{"formula": "ZrSnO4", "sg": "Cmmm, orthorhombic", "xc": "DFT (PBEsol)", "magnetic moment per atom [μ_B/atom]": 0.00}
{"formula": "InSnI3", "sg": "Pnma, orthorhombic", "xc": "r2SCAN+rVV10", "magnetic moment per atom [μ_B/atom]": 0.00}
{"formula": "Ba2Nb5O9", "sg": "P4/mmm, tetragonal", "xc": "r2SCAN+rVV10", "magnetic moment per atom [μ_B/atom]": 0.00}
{"formula": "Li6SrBi2Te", "sg": "R3m, rhombohedral", "xc": "HSE06+D3", "magnetic moment per atom [μ_B/atom]": 0.00}